DFT results

formula  method  remark  Sc-N distance in the transition state (breaking bond) [Å]  N-H distance in the transition state (forming bond) [Å]  magnitude of the transition state's imaginary frequency (rigid slab) [cm-1]  net Bader charge on the adsorbate in the transition state [e]  zero-point correction to the forward barrier [eV]
reaction Sc(N(CH3)2)3* + H* → Sc(N(CH3)2)2* + HN(CH3)2* on Sc/Si-terminated ScSi(010) (axes c < a < b)  rev-vdW-DF2  the saddle is only one stage's, and another may be higher; DFT didn't follow the whole path  3.33  1.05  79  -0.33  0.17